First-principles data

ordered CdSe₀.₅Te₀.₅ (space group P3m1) by PW91 => calculated VBM–CBM gap 0.25 eV
sulvanite-type Cu3TaSe4 (space group P-43m) by PBEsol => average electron effective mass 1.07 mₑ